First-principles data

Si-site C at the (113) twin boundary in the C54 phase of TiSi$_2$, Γ = 1/0.72 atoms/nm², orthorhombic axes labelled so that a < b < c; r2SCAN meta-GGA (remark: not checked against measurements; the solute relaxes over 1 Å off that site); segregation energy from its most stable form, off the lattice sites beside an empty Si site, in bulk TiSi2 (negative if bound) (most stable site): -1.82 eV